Calculated properties

formula & symmetry & system & functional & remark & result \\
\hline
reaction Pt(CH3)2(CO)2(g) + chd(g) → Pt(s) + C6H6(g) + 2 CO(g) + 2 CH4(g) & - & chd: 1,3-cyclohexadiene & ωB97M-V with measured sublimation enthalpies & this method missed its lab check & reaction enthalpy ΔH at T = 298 K -2.06 eV \\
the gas-phase ligand exchange Ti(CH3)Cl3 + AlH(CH3)2 → TiHCl3 + Al(CH3)3 & - & - & CCSD(T)//ωB97X-D3(BJ) & not checked against measurements; its basis overbinds saddles with such heavy atoms, so the barrier is probably too low & enthalpy change at 298 K from the separated reactants to the singlet activated complex of step 1 of 2 -8.4 kJ mol⁻¹ \\
Ga vacancy near the interface between HfO$_{2}$ and GaN(0001) & - & Ga-polar (0001) GaN/HfO$_{2}$ interface 1, 6.1 Å deep in GaN, 4 N neighbours, E$_{F}$ = E$_{VBM}$(GaN), referenced to α-Ga & HISS & one site in one model; not converged with the cell's size; an unsure charge correction; a hybrid's energy for a metal is a doubtful reference; not checked against measurements & formation energy of the defect with charge q = -2 11.78 eV; formation energy of the defect with charge q = -3 13.91 eV \\
Sr-substituted polar orthorhombic HfO$_{2}$ with Sr on 6.25% of cation sites and 3.12% of the O sites vacant to compensate it & - & +2% biaxially strained (001) film, disorder represented by a single Hf$_{30}$Sr$_{2}$O$_{62}$ SQS, concerted polarization flip via Pbcm as the oxygens pass between cations from one side of their plane to the other & LDA & the same calculation in r2SCAN+rVV10 missed its lab check; real films switch at far lower fields & E$_{c}$,int from the path's maximum slope, forward direction 17.6 MV/cm; intrinsic switching field from the maximum slope of the energy path, backward 17.6 MV/cm \\
amorphous In-Ga oxide (In:Ga = 1:2) & - & O atom (neighbours Ga at 1.85 Å (which has 4 O), Ga at 1.92 Å (4 O), In at 2.11 Å (5 O); 2.26 Å from the defect) at an O vacancy (charge +2; the missing O was bonded to 1 In and 2 Ga; nearest metals Ga at 2.0 Å, Ga at 2.3 Å, In at 2.5 Å, Ga at 2.9 Å and Ga at 3.1 Å) & LAK with a full core hole on r2SCAN geometries & such values missed their lab check; a learned potential made the glass & shift in the O K-edge absorption threshold with respect to the same atom without the defect 0.20 eV; O K-edge absorption centroid shift relative to the same atom without the defect -0.65 eV \\
initially bare cubic TaN(100), after adsorbing 10.4 F per nm² & - & removal of one surface atom as TaF(g), 0.77 nm² cell & r2SCAN+rVV10 & not checked against measurements; an upper bound; r2SCAN+rVV10's magnetism here may be an artefact; the starting surface has a lower form & lowest-energy removal cost among the sites examined, any ligands taken off the surface 7.90 eV \\
amorphous Ga2O3 & - & O atom (bonded to 3 Ga at 1.88 to 1.92 Å), defect-free, quenched sample 6 & LAK on r2SCAN geometries & such values missed their lab check; a learned potential made the glass & C_Q(¹⁷O) 5.92 MHz \\
cubic Al$_{3}$InP$_{4}$ & P$\bar{4}$3m & interstitial silicon atom (Si$_{i}$), ordered alloy & DD-RSH-CAM & - & nearest-neighbour distance d$_{NN}$ of Si (neighbour: P), charge +2 2.32 Å; nearest-neighbour distance d$_{NN}$ of Si (neighbour: P), charge -1 2.25 Å; nearest-neighbour distance d$_{NN}$ of Si (neighbour: P), charge -2 2.25 Å \\
reaction Ru(CH2CHCHCH2)(PhEt)* + O* → Ru(CH2CHCHCH)(PhEt)* + OH* on Ru(0001) precovered with 5.0 O per nm² & - & 1.59 nm² cell, PhEt: ethylbenzene & r2SCAN+rVV10//rev-vdW-DF2 & the same calculation in rev-vdW-DF2 missed its lab check on clean surfaces' barriers; a pose with a barely broken bond is lower; an adsorbed state may be short-lived & activation energy relative to the separately adsorbed reactants 1.64 eV \\
cubic rocksalt (B1) GaN with beryllium and germanium substituting 4.17% and 4.17% of the cations, respectively & - & zero stress, one Ga$_{44}$Be$_{2}$Ge$_{2}$N$_{48}$ special quasirandom structure (SQS) & r2SCAN+rVV10 & - & CN_eff(Ga) 5.9; mean Ga bond length 2.100 Å; CN_eff(Ge) 5.9; mean Ge bond length 2.031 Å; CN_eff(Be) 3.0; mean Be bond length 1.716 Å \\
perovskite (SrZrO$_{3}$)_8 containing 6 substitutional Sn at Zr positions & - & one quasirandom arrangement, vanishing stress tensor, sp. gr. P21/m & r2SCAN+rVV10 & not checked against measurements & maximum displacement d$_{max}$ of O from its ideal site 0.42 Å \\
sinoite (Si$_{2}$N$_{2}$O) & - & complex of an aluminum atom occupying a silicon lattice site and a boron atom occupying a silicon lattice site (Al$_{Si}$–B$_{Si}$), charge -1, spin 1/2, about C1 symmetry, nucleus: B with 1 O at 1.46 Å and 3 N at 1.57 to 1.62 Å, part of the defect, 1.62 Å from the atom with the most spin & HSE06 & in a test radical the isotropic part was over 25% off the all-electron value & ¹¹B Fermi contact term A$_{iso}$ -15.0 MHz; axial part b of the boron-11 hyperfine tensor (where A∥ = a + 2b) 2.22 MHz \\
amorphous indium gallium oxide with an atomic In:Ga ratio of 2:1 & - & O atom (bonded to 2 In and 1 Ga; 3.05 Å from the defect) at an O vacancy holding two H (charge +2; as one H on metal and a hydroxyl; the missing O was bonded to 2 In and 2 Ga; nearest metals Ga at 1.9 Å, In at 2.2 Å, In at 2.3 Å, Ga at 3.3 Å and Ga at 3.5 Å) & HSE06 on r2SCAN geometries & such values missed their lab check; a learned potential made the glass & C_Q(¹⁷O) -4.44 MHz \\
TiRuP & P-62m & - & r2SCAN & not checked against measurements; the lattice has imaginary phonons at 295 K in one or more functionals & spin-summed Fermi surface area 20.6 Å⁻²; ⟨v$_{F}$⟩ 2.16 ×10⁵ m/s; DOS at E$_{F}$ 1.06 states/(eV atom) \\
CdTe:Br (F-43m, N_Br = 2.3×10²⁰ cm⁻³, 1.56% of Te sites) & - & non-SOC calculation, ordered array of charge-neutral dopants, undoped r2SCAN+rVV10 cell parameters & r2SCAN & the same calculation in HSE06 missed its lab check & Fermi level relative to the valence band maximum 1.920 eV; upward shift of the absorption onset energy 0.785 eV; optical m* for n-type carriers 0.283 m_0; unscreened plasma frequency 1.05 eV \\
MoS$_{2}$ & - & struck S lattice atom, 2H stacking, CN = 3 (Mo), 150-atom cell, 0 K, cell parameters from r2SCAN+rVV10, launched about 3° from a bond line but away from the bonded atom, 98° off the nearest bond, 133° to c, miss distance 0.2 Å from the S atom 4.8 Å in front, one MD trajectory, 9.09 eV PKA & r2SCAN molecular dynamics & - & kinetic energy of the primary knock-on atom at 4.37 fs 8.57 eV; kinetic energy of the primary knock-on atom at 5.93 fs 8.21 eV; kinetic energy of the primary knock-on atom at 9.18 fs 7.36 eV; kinetic energy of the primary knock-on atom at 12.61 fs 6.39 eV; kinetic energy of the primary knock-on atom at 18.29 fs 4.90 eV; kinetic energy of the primary knock-on atom at 27.29 fs 3.12 eV \\